DFT results

Q: What does DFT-r2SCAN give for Co3PdPt2 (Amm2) (spins ferromagnetic)?
A: The near-Fermi-level density of states (DOS, window half-width ≈ 0.4 eV) is 0.769 states/eV per atom, the near-E_F spin polarization is -65.16 % and the highest spin magnetic moment among all atomic sites is 2.125 μ_B.